Calculated properties

| crystal | space group | system | method | remark | workfunction [eV] | measured |
|---|---|---|---|---|---|---|
| V$_{5}$S$_{4}$ | I4/m, tetragonal | (110) slab, 12.5 Å thick film | PBEsol | - | 3.64 | - |
| Ru2CoPtAl4 | P4/mmm | (110) surface, 8.4 Å film | r2SCAN | - | 4.87 | - |
| rocksalt cadmium selenide | - | (110) slab, 9.9 Å thick film | PBE | - | 4.85 | - |
| CuSnO$_{2}$ | P4mm, tetragonal | two-dimensional (2D) nanosheet, 1 monolayer | LDA | - | 5.43 | - |
| zirconium mononitride | P6$_{3}$/mmc, hexagonal | (10$\bar{1}$0) slab, 5.5 Å thick film | PBEsol | - | 3.92 | ZrN (Fm-3m): work function = 3.9 eV |
| L12-ordered Fe$_{3}$Pt | - | (111) slab, 6.5 Å thick film | r2SCAN | - | 4.87 | - |
| 1T-VS2 | P-3m1 | sheet, 2 layers | rev-vdW-DF2 | - | 5.74 | - |
| RuIr | P4/mmm | (110) surface, 9.5 Å film | PBEsol | - | 5.33 | - |
| TiSTe | P3m1, trigonal | two-dimensional (2D) nanosheet, 3 monolayers | PBE | doubtful | 5.32 | - |
| Heusler LiPd$_{2}$Ge | Fm$\bar{3}$m, cubic | (110) slab, 4.2 Å thick film | PBEsol | - | 4.07 | - |
| indium zinc sulfide | - | two-dimensional (2D) nanosheet, in-plane strain ε$_{xx}$ = ε$_{yy}$ = +1.2% | r²SCAN+rVV10 | doubtful | 4.34 | - |
| Cu$_{2}$SeBr | R3m, rhombohedral | (11$\bar{2}$0) slab, 5.8 Å thick film | PBEsol | - | 5.67 | - |